DFT results

According to r2SCAN+rVV10, a surface Si atom (bonded to 4 Ni and Si, and to O of the adsorbate; level with the adsorbate-free surface's top heavy atom) beside intact adsorbed tBuOH on bare NiSi(010), in the setting Pnma, whose b is the shortest axis (coverage 0.89 per nm²) (remark: the thin slab distorts; the surface is metastable, as it has a lower form) has a length of the shortest silicon–nickel bond of 2.23 Å, a maximum Si–Ni bond length of 2.41 Å, a length of the Si–Si bond of 2.46 Å and a bond length between surface Si and adsorbate O of 1.83 Å. According to HSE06 on r2SCAN geometries, an In atom (bonded to 5 O at 2.00 to 2.18 Å) in In2O3 (amorphous) (defect-free, quenched sample 7) (remark: such values missed their lab check, which had only other elements; a learned potential made the glass) has a C_Q (e²qQ/h) of ¹¹⁵In of 350 MHz. According to ωB97M-V//r2SCAN+rVV10, Mo(CO)6 bound to hydroxylated monoclinic HfO2(001), areal density of bridging OH 7.6/nm² (coverage 0.95 per nm², intact) (remark: not checked against measurements) has an electronic adsorption energy ΔE_ads, exothermic negative of -0.79 eV. At the r2SCAN+rVV10 level, the band of the wag of NH2 bonded to two Si (mixed with the twist of NH2 bonded to two Si; one mode per cell) at the reacting site after the step N-H* + MoCl5 → N-MoCl4* + HCl on β-Si3N4(0001) with 6.0 NH2 and 6.0 NH per nm² (1.5 nm² cell) (remark: not checked against measurements; other bonds also changed, which the equation doesn't show; the product may have lower forms) shows an IR intensity per cell with the field normal to the surface of 21 km/mol. According to HSE06 on r2SCAN geometries, an O atom (bonded to 2 Ga and 1 Zn; 3.40 Å from the defect) at an O vacancy holding one H (charge -1; as H on metal; the missing O was bonded to 1 In and 2 Ga; nearest metals Ga at 1.7 Å, Ga at 1.8 Å, In at 2.4 Å, Zn at 2.8 Å and Zn at 3.2 Å) in InGaZnO4 (amorphous) (remark: such values missed their lab check; a learned potential made the glass; metals trap two of the electrons, and in HSE06 such forms are almost never as stable as charge +1) has a ¹⁷O QCC (C_Q) of 4.50 MHz. At the HSE06 on r2SCAN geometries level, an O atom (bonded to 1 In and 3 Zn; to 1 In and 2 Zn without the defect; 3.44 Å from the defect) at interstitial H (charge -1; as a hydroxyl; nearest metals Zn at 2.5 Å, In at 2.6 Å, In at 2.8 Å, Zn at 2.8 Å and In at 3.5 Å) in amorphous In-Zn-O with In:Zn = 1:1 (remark: such values missed their lab check; a learned potential made the glass; it may ionize in a larger cell; metals trap two of the electrons, and in HSE06 such forms are almost never as stable as charge +1; includes a lasting rearrangement of the glass) shows a ¹⁷O QCC (C_Q) of 3.34 MHz. According to TASK, an O vacancy near the interface of amorphous Al2O3 on monolayer WSe2 (2.1 Å into the amorphous Al2O3 from interface 2, at a site bonded to 3 Al) (remark: one site in one model; not converged with the cell's size; a lower structure may be missing; the same calculation in HSE06 missed its lab check) has an effective correlation energy U_eff at charge state +1 of -0.94 eV. At the r2SCAN ΔSCF on r2SCAN+rVV10 geometries level, a C atom (in C6H18HfN3; bonded to 3 H and N; C-N 1.47 Å; one of 5 alike) of the adsorbed product of the step Hf(NMe2)4 → Hf(NMe2)3* + NMe2* on bare Ta(110) (coverage 0.81 per nm²) (remark: its lab check passed, but had no case like this; the product may have lower forms) shows a C 1s binding energy (referenced to the Fermi level, calibrated to one measured line) of 285.69 eV. According to r2SCAN, C on O's site with added F near the interface of amorphous Al2O3 on amorphous InGaZnO4 (1.2 Å into the amorphous InGaZnO4 from interface 1) (remark: one site in one model; its depth differs with its charge; includes a wider rearrangement of the stack; not checked against measurements) has an Eb(F) at constant q = -1 (vs. free F atom, Eb > 0 means bound) of 5.26 eV. According to rev-vdW-DF2, IrCl(CO)3(ads) on (Al,Ir)-terminated IrAl(110) with H preadsorbed at 7.8 nm⁻² (1.02 nm² cell) (remark: a bond is so stretched that an adsorbate may be little more than its pieces; an adsorbed state may be short-lived) has a net adsorbate charge (Bader partitioning of the electron density) of -1.29 e, an adsorption-induced work function change of 0.57 eV and a highest unscaled harmonic adsorbate frequency ω_max of 2014 cm⁻¹. According to PBEsol, the band of the wag of H bonded to Ge and Si (mixed with the torsion of GeH2 bonded to Ge; one mode per cell) at the reacting site after the step Ge2H6(g) → Ge2H5* + H* (at neighbouring atoms of two dimers in one row (bare Si and bare Ge)) on clean Si(001)-(2×1) surface (2.4 nm² cell) (remark: not checked against measurements; the product may have lower forms) has an IR intensity per cell with the field normal to the surface of 0.1 km/mol. At the r2SCAN level, antipolar Pbca-ZrO2 with 6.25% of the host cations replaced by germanium and 6.25% by titanium (stress-free, one quasi-random Zr28Ge2Ti2O64 cell) (remark: not checked against measurements; the polar phase is strongly distorted) shows an energy relative to the polar orthorhombic Pca2_1 phase of 38.3 meV per formula unit. According to r2SCAN, a regular C-C bond with added NH near the interface of SiO2 on the polar faces of 4H-SiC (model 4) (1.1 Å into the 4H-SiC from interface 1, the Si face, (0001), of 4H-SiC against SiO2) (remark: one site in one model; shallow levels aren't counted; a lower structure may be missing; the defect moves or rebonds away from this site; its depth differs with its charge) has a trap charge state in equilibrium with EF at Ev of 4H-SiC of 1 e and a lowest-formation-energy charge state at the 4H-SiC conduction band minimum of 0.00 e. According to optB86b-vdW on r2SCAN geometries, Au on the Mo site in trimolybdenum silicide (Mo3Si) (Pm-3n, cubic) (rich limits set by the pure elements or spontaneous vacancies, ignoring other compounds) (remark: not checked against measurements) has a solution energy of Au under Mo-rich conditions, relative to bulk Au of 2.75 eV and a solution energy of Au under Si-rich conditions, relative to bulk Au of 2.34 eV. At the harmonic transition-state theory on rev-vdW-DF2 level, BH2OC(CF3)(CHC(CF3)(O))(a) → BHOC(CF3)(CHC(CF3)(O))(a) + H(a) on iridium(111) (remark: this method missed its lab check on barriers; the path may not begin at the reactant's pose; no saddle was found on the path) shows a 300 °C reverse rate constant per site at unit coverages, log10(k/s⁻¹) of 10.9. At the r2SCAN-D4//ωB97X-D3(BJ) level, an intermediate in the gas-phase exchange of ligands between TiHCl3 and BH3 to give TiH2Cl2 and BH2Cl (singlet, with both the old and the new bonds) (remark: not checked against measurements) shows a 298 K enthalpy referenced to the isolated reactants of -92.9 kJ/mol. According to ωB97M-V/SMD//B3LYP-D4, the cleavage of the Si-N bond in Si(NH2)F2-N(SiH3)2 (a Si3N4 model cluster) by aqueous F⁻ (3 further explicit waters, etchant at 1 mol/L, a second alternative to the lowest path found, associative path) (remark: this method missed its lab check; ωB97M-V's Si-N barriers are far below those from measured etch rates) has a Gibbs free energy of activation ΔG‡ at 25 °C for the greatest climb from the reactants or any previously reached minimum of 71.2 kJ/mol. At the r2SCAN with a full core hole level, an O atom (neighbours Zn at 1.95 Å (which has 4 O), In at 2.06 Å (5 O), In at 2.13 Å (6 O)) in amorphous In-Zn oxide (In:Zn = 5:1) (defect-free, quenched sample 2, 1 eV broadening, energy scale calibrated to ZnO's measured peak) (remark: such values missed their lab check; a learned potential made the glass) shows an O K-edge absorption onset at a cross section of 0.25 Mb of 531.09 eV, a spectral centroid Ec of the oxygen K-edge absorption in the range 528 to 548 eV of 538.53 eV, an O K-edge XANES peak energy (peak 1 of 4) of 532.4 eV, an O K-edge photoabsorption peak location (no. 2 of 4) of 534.8 eV, an E_peak (O K-edge absorption, peak 3 of 4) of 538.1 eV and an O K-edge XAS peak position (4th of 4 peaks) of 546.6 eV. According to LDA, TiO2 in the rutile structure with Y on 2 of the Ti sites and 1 O site left vacant in 8 formula units (lowest arrangement found, (101) film clamped to the lattice of MoO2, space group P1) (remark: not checked against measurements; the film keeps a shear from its dopants' order) has a strain applied to the film plane via the basal-plane lattice parameter (tension positive) of 2.52 % and an in-plane strain ε∥ applied via c (> 0 for tension) of -11.03 %. According to rev-vdW-DF2//r2SCAN+rVV10, the reaction CH3* + H* → CH4(g) (recombinative desorption) at two bonded surface atoms (Ga-CH3 and P-H) on otherwise adsorbate-free GaP(110) (1.25 nm² cell) (remark: r2SCAN+rVV10 missed its lab check on barriers; a higher saddle may lie on the way) has an energy barrier of 1.73 eV and a reverse activation energy relative to the adsorbed products of 1.81 eV. At the ωB97M-V/SMD//B3LYP-D4 with no outer waters level, the dication [Ce(C7H5O2)(H2O)7]²⁺ in water (capped square antiprismatic, doublet, ligand bound by 2 carboxyl O; ligand, in any protonation state: benzoate) shows a min. Wiberg BO for Ce–O(carboxyl) of 0.32, a highest WBI among the bonds from Ce to the ligand's carboxyl O atoms of 0.34, a smallest WBI between Ce and a coordinated water molecule of 0.28 and a WBI_max(Ce–OH₂) of 0.30. At the ωB97M-V/C-PCM//B3LYP-D4 level, the aqueous cleavage of the Si-N bond of SiF3-NHSiH3 (a cluster model of silicon nitride) by OH⁻ (no further explicit waters, etchant at 1 mol/L, associative path) (remark: this method missed its lab check; with so few waters the separated reactants lie too high, so the etchant seems too reactive) shows a free energy of the pre-reaction complex with respect to the isolated reactants at 25 °C of -75.1 kJ/mol, a ΔG‡(TS1) vs. separated reactants (Si–O formation + H transfer, 25 °C) of -10.6 kJ/mol, a Gibbs energy of the addition intermediate at 25 °C measured from the isolated reactants of -162.1 kJ/mol, a G(TS2) − G(separated reactants) for Si–N bond breaking with H transfer at 25 °C of -40.3 kJ/mol and a product-complex free energy at 25 °C, referenced to the free reactants of -131.3 kJ/mol. According to PBEsol, ruthenium (Ru) (Fm-3m, cubic) (in shear on (110) along [1-10], other stresses relaxed) (remark: past the first instability in r2SCAN) has a true shear stress τ at γ = 14% of 20.0 GPa, a true shear stress τ at γ = 17.5% of 24.4 GPa, a true shear stress τ at γ = 21% of 27.8 GPa, a true shear stress τ at γ = 24.5% of 29.6 GPa, a true shear stress τ at γ = 26.3% of 29.9 GPa and a true shear stress τ at γ = 28% of 29.6 GPa. At the HSE06 on r2SCAN geometries level, a Ga atom (bonded to 5 O at 1.86 to 2.00 Å) in amorphous 1:3:2 indium-gallium-zinc oxide (defect-free, quenched sample 6) (remark: such values missed their lab check; a learned potential made the glass) shows a gallium-71 quadrupolar coupling C_Q of -13.1 MHz. At the PBEsol on rescaled r2SCAN geometries level, a freestanding 1.75 nm (001) film of dinickel silicide (Ni2Si) (Pnma, orthorhombic) (30 atomic layers, both faces Ni-terminated and cut 0.64 Å above the next Si layer, 300 K, current along [100]) (remark: not checked against measurements) shows a G_ball/W of 10.6 G₀/nm, a ballistic conductance normalised to cross-sectional area of 0.467 ×10¹⁵ S/m², a bulk-normalized ballistic conductance per area of 0.681 and a conductivity normalised by its bulk value at the same constant τ of 0.514. At the r2SCAN ΔSCF on r2SCAN+rVV10 geometries level, a surface Ta atom (bonded to 5 N, and to O of the adsorbate; 0.4 Å below the adsorbate-free surface's top heavy atom) beside intact adsorbed OH on clean c-TaN(100) with a distorted structure (coverage 0.65 per nm²) (remark: its lab check passed, but had no case like this; the thin slab distorts; the surface is metastable, as it has a lower form; the slab is probably too thin, so it may be 0.4 eV off) shows a binding energy offset of the tantalum 4f7/2 photoemission peak from the substrate's own peak of 0.29 eV, a Ta 4f7/2 XPS shift due to initial-state effects, measured from the substrate's own peak of 0.04 eV and a final-state contribution to the Ta 4f7/2 core-level shift relative to the substrate peak of 0.25 eV. At the r2SCAN level, a Zn atom (bonded to 4 O at 1.89 to 2.08 Å) in amorphous In-Ga-Zn oxide (In:Ga:Zn = 1:1:2) (defect-free, quenched sample 8) (remark: such values missed their lab check; a learned potential made the glass) shows a C_Q(⁶⁷Zn) of 20.7 MHz and an EFG asymmetry parameter η of 0.32. At the HISS level, a vacancy on the Ga site near the interface of SiO2 on both polar surfaces of Al0.25Ga0.75N (3.2 Å into the Al0.25Ga0.75N from interface 1, the metal face, (0001), of Al0.25Ga0.75N against SiO2, at a site bonded to 4 N) (remark: one site in one model; not converged with the cell's size; the same calculation in HSE06 missed its lab check) shows an effective correlation energy U_eff at charge state -2 of 1.00 eV. According to RPBE on r2SCAN geometries, Pd at an Ti site in a-TiB2 (mean over sites) (remark: not checked against measurements; a learned potential made the glass; some hops differ from the host atom's; sites were chosen for an easy hop of the host's atom) has a binding energy of the solute–V_Ti pair at neighbouring sites (positive = bound) of 0.05 eV. At the r2SCAN molecular dynamics level, the recoil ejection of AlF from the surface of α-Al2O3(0001) fluorinated with 5.1 nm⁻² terminal F and 5.1 nm⁻² bridging F (kick along the outward normal to the group AlF as a whole with ligands that it shared with its neighbours, which has 5 Al-O and 2 F-Al bonds to the surface and whose Al lies 3.24 Å below the highest atom, 1.37 nm² cell at 0 K, one trajectory after a recoil of 33.07 eV) shows a potential energy change at 124.87 fs of 20.95 eV and a potential energy change at 152.17 fs of 22.78 eV. According to PBEsol ΔSCF on r2SCAN geometries, C on the O site paired with Y on the Zr site in HZO (HfZrO4) (Pc, monoclinic) (polar orthorhombic phase, Hf and Zr in alternate (001) planes, charge +1, on the O site with 2 Zr at 2.04 to 2.16 Å and 1 Hf at 2.13 Å, atom: Hf with 6 O at 2.01 to 2.27 Å and 1 C at 2.11 Å, 2.1 Å from the defect) (remark: such values missed their lab check, which had only other elements; the frozen core may make Hf's shifts 10 to 20% too large) has a Hf 4f binding energy shift with respect to the pristine bulk of -0.55 eV. According to r2SCAN+rVV10, the band of the O-H stretch of hydrogen-bonded OH bonded to Si (one mode per cell) at the reacting site after the step Hf-O-H* + Hf(NMe2)4 → Hf-O-Hf(NMe2)3* + HNMe2 (earlier: HfCl4 binds at O-H and loses Cl as HCl, then H2O replaces the grafted group's Cl with OH, releasing HCl (three times)) on α-cristobalite SiO2(101) with 4.9 single silanols per nm² (1.6 nm² cell) (remark: such values missed their lab check in r2SCAN+rVV10; the product may have lower forms) has a wave number (harmonic) of 2211 cm⁻¹ and an ω_harm (D in place of H) of 1640 cm⁻¹.